DFT results

## complexation reaction [Ce(H₂O)₈]³⁺ + C₂H₆O₇P₂²⁻ = [Ce(C₂H₆O₇P₂)(H₂O)₆]⁺ + 2 H₂O in water, ligand, in any protonation state: 1-hydroxyethane-1,1-diphosphonate
r2SCAN-D4/SMD//B3LYP-D4 with no outer waters results
remark: the same calculation in ωB97M-V/SMD missed its lab check; the method's mean absolute error on like measurements is 10.1 log units; Ce's f orbital was held fixed, which can move it by several kJ/mol
log10 of the binding constant at 25 °C: 15.3

## complexation reaction [Fe(H₂O)₆]³⁺ + C₄H₅NO₄²⁻ = [Fe(C₄H₅NO₄)(H₂O)₃]⁺ + 3 H₂O in water, ligand, in any protonation state: iminodiacetate
ωB97M-V/SMD//B3LYP-D4 with 12 explicit outer waters results
remark: this method missed its lab check; the method's mean absolute error on like measurements is 2.5 log units; a structure keeps a stray imaginary mode
log10 of the binding constant at 25 °C: 18.5

## complexation reaction [Rh(H₂O)₆]³⁺ + C₂O₄²⁻ = [Rh(C₂O₄)(H₂O)₄]⁺ + 2 H₂O in water, ligand, in any protonation state: oxalate
ωB97M-V/SMD//B3LYP-D4 with no outer waters results
remark: this method missed its lab check; the method's mean absolute error on like measurements is 9.3 log units
log10 of the binding constant at 25 °C: 27.9
standard Gibbs energy of reaction at 25 °C: -159.5 kJ/mol

## reaction of [Bi(C₂H₅NO₂)(OH)(H₂O)₃]²⁺ with C₂H₄NO₂⁻ in water to give [Bi(C₂H₄NO₂)₂(H₂O)₃]⁺ and H₂O, ligand, in any protonation state: glycinate
ωB97M-V/SMD//B3LYP-D4 with no outer waters results
remark: this method missed its lab check; the method's mean absolute error on like measurements is 9.3 log units
log10 of the binding constant at 25 °C: 13.4
standard Gibbs energy of reaction at 25 °C: -76.5 kJ/mol

## the aqueous equilibrium [Ce(H2O)8]³⁺ + CH3O3S⁻ ⇌ [Ce(CH3O3S)(H2O)8]²⁺, ligand, in any protonation state: methanesulfonate
r2SCAN-D4/SMD//B3LYP-D4 with 12 explicit outer waters results
remark: the same calculation in ωB97M-V/SMD missed its lab check; the method's mean absolute error on like measurements is 2.9 log units; Ce's f orbital was held fixed, which can move it by several kJ/mol
log10 of the binding constant at 25 °C: 2.9